With rev-vdW-DF2//r2SCAN+rVV10, we obtain for WF6 on α-cristobalite SiO2(101) with 4.9 single silanols per nm² (molecular adsorbate, areal density 0.61 nm⁻²) (remark: the same calculation in r2SCAN+rVV10 missed its lab check) an adsorption energy (negative if bound) of -0.26 eV.